Calculated properties

- hydroxylated monoclinic-phase HfO2 (-111), OH site density 2.3 per nm² terminal plus 2.3 per nm² bridging, reaction O-H* + WF6 → O-WF5* + HF (first ligand exchange), 1.31 nm² cell: r²SCAN+rVV10 (remark: other bonds change too; the saddle covers only part of the step) Bader charge of reacting H (TS) 0.68 e, Bader charge of reacting W (TS) 3.36 e, Bader charge of reacting F (TS) -0.77 e
- non-crystalline Si3N4 with areal densities of 4.3 F and 4.3 NH per square nanometre, reaction N-H* + Hf(NMe2)4 → N-Hf(NMe2)3* + HNMe2 (Hf(NMe2)4 = tetrakis(dimethylamido)hafnium), 1.16 nm² cell: r²SCAN+rVV10 (remark: crowded by its periodic images; one patch of a glass that a learned potential made; the slab has a lower form) q_Bader of the reacting H atom at the transition state 0.47 e, q_Bader of the reacting Hf atom at the transition state 2.44 e
- amorphous SiO2 surface with an OH density of 4.1 nm⁻², reaction [C4H9O3P]H* + HfCl4 → [C4H9O3P]HfCl3* + HCl at a full inhibitor layer of butylphosphonic acid (bound by BuPO3H2 + OH* → PC4H10O3* + H2O; 3.4 per nm²), 1.45 nm² cell: r²SCAN+rVV10 (remark: an unconfirmed saddle; one patch of a glass that a learned potential made; the slab has a lower form) q_Bader of the reacting H atom at the transition state 0.49 e, q_Bader of the reacting O atom at the transition state -1.49 e, q_Bader of the reacting Hf atom at the transition state 2.57 e, q_Bader of the reacting Cl atom at the transition state -0.52 e